gamma-InSe [R3m, rhombohedral] | LDA+SOC (remark: doubtful: the gap is so narrow that the bands may be crossed or inverted) | theoretical bandgap: 0.14 eV; vs experiment: band gap = 1.32 eV (rhombohedral, indirect)
MnPbBr<sub>2</sub>I<sub>2</sub> [C2/m, monoclinic], lattice fixed to that of PbCdBr<sub>2</sub>I<sub>2</sub> | HSE06+D3(BJ) | theoretical bandgap: 3.22 eV
Zn<sub>4</sub>MgS<sub>3</sub>Se<sub>2</sub> [R3m, rhombohedral] | PBEsol+D3(BJ) | theoretical bandgap: 1.58 eV
AgCd2GaSe4 [I-42m] | DFT-HSE06 | theoretical bandgap: 1.43 eV; vs experiment: AgCd2GaSe4 (phase not stated): band gap = 1.74 eV (77 K, approximate value)
Mo<sub>5</sub>Ti<sub>3</sub> [C2, monoclinic] | DFT-HSE06 | theoretical bandgap: 0.00 eV
RhMn<sub>2</sub>B<sub>2</sub> [Cmmm, orthorhombic], +3% [010]/[001] shear strain | DFT-HSE06 | theoretical bandgap: 0.00 eV
Zn<sub>2</sub>MgSeTe<sub>2</sub> [Imm2, orthorhombic] | WC | theoretical bandgap: 1.41 eV
Ba<sub>2</sub>O<sub>8</sub>I<sub>3</sub>Br [C2, monoclinic] | DFT-r2SCAN | theoretical bandgap: 1.52 eV
In<sub>3</sub>Hf<sub>2</sub>Mg [P4/mmm, tetragonal] | r²SCAN+D3(BJ)-ATM | theoretical bandgap: 0.00 eV
YZn3Sb3 [P63/mmc] | DFT-r2SCAN (remark: doubtful: the gap is so narrow that the bands may be crossed or inverted) | theoretical bandgap: 0.11 eV
PbSn<sub>2</sub>Si [P-6m2, hexagonal], uniaxially strained by -1% along [0001] | mBEEF | theoretical bandgap: 0.00 eV
Be<sub>2</sub>Li<sub>3</sub>NaS<sub>4</sub> [Cm, monoclinic] | r²SCAN+D3(BJ) | theoretical bandgap: 4.60 eV
GaIn<sub>3</sub>NAs<sub>3</sub> [P3m1, trigonal] | r²SCAN+SOC | theoretical bandgap: 0.00 eV
PbHg4Se4Te [I-4m2] | DFT-HSE06 | theoretical bandgap: 0.54 eV
B2PAs [P-4m2], at 4 GPa | DD-RSH-CAM | theoretical bandgap: 1.76 eV
PbSnGe<sub>3</sub>Si<sub>3</sub> [Pm, monoclinic] | HSE12s+SOC | theoretical bandgap: 0.00 eV
AlGaN<sub>2</sub> [Cm, monoclinic] | r²SCAN+SOC | theoretical bandgap: 3.47 eV
monoclinic HfO2 [P21/c], +3% uniaxial strain along [001], other dimensions held | DFT-PBEsol | theoretical bandgap: 4.00 eV; vs experiment: unstrained HfO2 (monoclinic, P21/c): band gap = 5.7 eV
Cu<sub>3</sub>Rh<sub>2</sub> [R-3m, rhombohedral] | LDA (VWN) | theoretical bandgap: 0.00 eV
Mo<sub>2</sub>N [Pnnm, orthorhombic] | optB88-vdW | theoretical bandgap: 0.00 eV; vs experiment: Mo2N (phase not stated): band gap = 0 eV (a metal, no gap)
SnRh<sub>6</sub>Sb [Fm-3m, cubic] | DFT-HSE06 | theoretical bandgap: 0.00 eV
AlInGa2N2As2 [Pm], +3% biaxial strain in the (001) plane | MVS | theoretical bandgap: 0.85 eV
Zn<sub>2</sub>Ge<sub>3</sub>O<sub>8</sub> [C2/m, monoclinic] | DFT-HSE06 | theoretical bandgap: 4.19 eV
Bi<sub>2</sub>LuNaO<sub>6</sub> [R3, rhombohedral] | DD-RSH-CAM | theoretical bandgap: 2.19 eV